When a free-standing (112) film of 8 cation layers cut from tetragonal (P42/nmc) Hf0.5Zr0.5O2 (indexed on a 3.6 × 3.6 × 5.2 Å cell, Hf and Zr in alternate planes, with 1 HF taken up on each face per 37 Å² cell) is calculated with r2SCAN on r2SCAN+rVV10 geometries (remark: not checked against measurements; it may have no barrier to the lower form; only metastable), the surface energy per unit area (mean of both faces, relative to the crystal and free HF at 0 K) is 0.45 J/m² and the E$_{form}$ from bulk monoclinic P21/c and free molecular HF at 0 K is 241.3 meV per cation.

We ran PBEsol on r2SCAN+rVV10 geometries on a slab model of the tetragonal HfO$_2$ (101) surface (P42/nmc, free-standing, 5 cation layers) (indexed with a = 3.6 Å, b = 3.6 Å, c = 5.2 Å, O adatoms in a peroxo configuration, 1 per 45 Å² cell on each face) (remark: not checked against measurements) and found that its surface energy per unit area (mean of both faces, relative to the crystal and free O2 at 0 K) is 1.16 J/m², its E$_{form}$ from bulk monoclinic P21/c and free molecular O$_2$ at 0 K is 458.8 meV per cation, its relative energy of the parent bulk polymorph, referenced to bulk monoclinic P21/c is 134.8 meV per cation, its ΔE$_{rxn}$ for bare film + O$_2$ → surface peroxide, per O added (negative if exothermic) is -0.225 eV and its magnitude of the vacuum-level step across the film is 0.00 eV.